Calculated properties

crystal  symmetry  theory  result
RhPdSn4  P4/mmm  DFT (r2SCAN)  d<sub>NN</sub>(Rh–Sn) 2.76 Å; d<sub>NN</sub>(Pd–Sn) 2.79 Å
calcium silver tin telluride (CaAgSn<sub>2</sub>Te<sub>4</sub>)  P2/m, monoclinic  r2SCAN+rVV10  real part of the dielectric constant at a wavelength of 633 nm 14; imaginary part of the dielectric function at 633 nm 10
Ga5I4Br  I4  r2SCAN+rVV10  atomic volume 33.5 Å^3/atom
C<sub>12</sub>H<sub>14</sub>Cl<sub>4</sub>N<sub>2</sub>O<sub>2</sub>U  P-1, triclinic  r2SCAN shifted to the HSE06 gap with spin–orbit coupling  direct absorption onset at α = 1 μm⁻¹ 4.37 eV; computed onset energy in excess of the band gap E<sub>g</sub> 0.38 eV; direct absorption onset at α = 10 μm⁻¹ 4.56 eV; α<sub>direct</sub> at λ = 589 nm 0.00 per μm; theoretical maximum power conversion efficiency of a 0.5 μm thick solar cell from direct absorption 0.0 %
ordered Rb<sub>0.5</sub>Li<sub>0.5</sub>LaS<sub>2</sub>  Cmcm, orthorhombic  r2SCAN+rVV10  hull distance 5 meV per atom; E<sub>coh</sub> per atom 5.07 eV atom⁻¹; ρ 3.83 g/cm^3
rubidium osmium fluoride (RbOsF<sub>8</sub>)  P4/nmm, tetragonal  DFT (r2SCAN)  m<sub>e</sub>* (DOS) 27 m_e; conduction-band effective DOS at 300 K 3.5e+21 per cm³; gap to the next-higher conduction band in the same spin channel 0.00 eV; m<sub>dh</sub>* 28 m_e; valence band effective density of states N<sub>v</sub> at 300 K 3.6e+21 per cm³; VB1–VB2 splitting in the spin channel of the VBM 0.00 eV
Rb2CaMnI6  R-3  r2SCAN+U+rVV10  m<sub>e</sub>* (DOS) 2.5 m_e; conduction-band effective DOS at 300 K 9.8e+19 per cm³; gap to the next-higher conduction band in the same spin channel 0.02 eV; valence-band hole effective mass 2.7 m_e; m<sub>dh</sub>* 5.8 m_e; valence band effective density of states N<sub>v</sub> at 300 K 3.5e+20 per cm³
BaTa6O16  Amm2  DFT (r2SCAN)  average atomic basin volume of barium from Bader analysis 21.9 Å^3; average atomic basin volume of tantalum from Bader analysis 9.1 Å^3; average atomic basin volume of oxygen from Bader analysis 14.0 Å^3
magnesium nickel germanide (Mg<sub>2</sub>NiGe<sub>2</sub>)  C2/m, monoclinic  DFT (r2SCAN)  D(E<sub>F</sub>) 0.30 per eV per atom
francium potassium hydride (FrK<sub>3</sub>H<sub>4</sub>)  I4/mmm, tetragonal  r2SCAN+rVV10  computed band gap 2.65 eV
C<sub>12</sub>H<sub>12</sub>O<sub>4</sub>  P2<sub>1</sub>, monoclinic  r2SCAN+rVV10  average net Bader charge per C atom 0.20 e; average net Bader charge per H atom 0.21 e; average net Bader charge per O atom -1.20 e
SnSbSe  R-3m, rhombohedral  r2SCAN+rVV10  Pugh's ratio B/G 1.77; longitudinal sound velocity v<sub>L</sub> 2.99 km/s; shear sound velocity 1.70 km/s; v<sub>m</sub> 1.89 km/s; Debye temperature θ<sub>D</sub> 182 K; minimum phonon thermal conductivity 0.37 W m-1 K-1
potassium thallium chloride (K<sub>3</sub>TlCl<sub>6</sub>)  P2<sub>1</sub>/c, monoclinic  r2SCAN+rVV10  average net Bader charge per K atom 0.86 e; average net Bader charge per Tl atom 1.42 e; average net Bader charge per Cl atom -0.67 e
potassium lithium actinium antimonide (KLi<sub>2</sub>AcSb<sub>2</sub>)  P-3m1, trigonal  r2SCAN with spin–orbit coupling  split-off energy Δ<sub>so</sub> 0.63 eV; valence-band spin-splitting energy 0.00 meV; k-linear spin-splitting coefficient of the valence band 0.00 eV Å; conduction-band spin splitting Δ<sub>c</sub> 0.00 meV; spin-splitting coefficient α<sub>CB</sub> 0.00 eV Å
rubidium sodium iron oxide (Rb<sub>2</sub>NaFeO<sub>4</sub>)  C2, monoclinic  r2SCAN+U shifted to the HSE06 gap  n(0) 1.83; ε<sub>inf</sub> 3.37; 589 nm refractive index 1.94; long-wavelength birefringence 0.145; optical birefringence at 589 nm 0.186; direct absorption onset at α = 1 μm⁻¹ 2.35 eV
ZrAu<sub>4</sub>Ga<sub>2</sub> intermetallic  R-3m, rhombohedral  DFT (r2SCAN)  plasma frequency ω<sub>p</sub> 5.08 eV; Fermi-surface rms average of v<sub>F</sub> 6.08 ×10⁵ m/s; λ × ρ<sub>0</sub> 12.4 ×10⁻¹⁶ Ω m²; minimum unscreened plasma frequency 4.35 eV; ω<sub>p</sub>,max 5.40 eV; product of resistivity and electron mean free path along the most favourable axis 11.1 ×10⁻¹⁶ Ω m²
Y6Pd13Ga4  Im-3m  DFT (r2SCAN)  real part of the dielectric constant at a wavelength of 633 nm -2.8; imaginary part of the dielectric function at 633 nm 14
LiNiZnGa intermetallic  F-43m, cubic  DFT (r2SCAN)  average net Bader charge per Li atom 0.84 e; average net Bader charge per Ni atom -0.63 e; average net Bader charge per Zn atom -0.04 e; average net Bader charge per Ga atom -0.16 e
MgCr<sub>2</sub>Sb<sub>2</sub>(PO<sub>4</sub>)<sub>4</sub>  P-1, triclinic  r2SCAN+U  11 component of the elastic stiffness tensor in Voigt notation 114 GPa; 12 component of the elastic stiffness tensor in Voigt notation 28.8 GPa; 13 component of the elastic stiffness tensor in Voigt notation 34.7 GPa; 22 component of the elastic stiffness tensor in Voigt notation 149 GPa; 23 component of the elastic stiffness tensor in Voigt notation 45.5 GPa; 33 component of the elastic stiffness tensor in Voigt notation 79.7 GPa
Ba3SrPt2O9  P-3m1  DFT (r2SCAN)  Ba 5d PDOS at E<sub>F</sub> (states/eV/Ba atom) 0.12; Sr 4d PDOS at E<sub>F</sub> (states/eV/Sr atom) 0.042; Pt 5d PDOS at E<sub>F</sub> (states/eV/Pt atom) 1.50; O 2p PDOS at E<sub>F</sub> (states/eV/O atom) 0.48
Ce<sub>4</sub>N<sub>2</sub>S<sub>3</sub>  C2/m, monoclinic  DFT (r2SCAN)  local magnetic moment on N -0.04 Bohr magnetons
Cs2PrSmS4  P2/m  r2SCAN+rVV10 shifted to the HSE06 gap  index of refraction at 589 nm for light polarized perpendicular to the ab-plane 2.23; RI at 589 nm (along b) 2.32; n (E ∥ a, λ = 589 nm) 2.33
La2MgIn2  C2/m  DFT (r2SCAN)  saturation magnetic polarisation J<sub>s</sub> 0.039 T; spin polarization P at the Fermi energy 7 %
Zr<sub>8</sub>O<sub>2</sub>N<sub>3</sub>  C2/m, monoclinic  DFT (r2SCAN)  atomic volume 14.8 Å^3/atom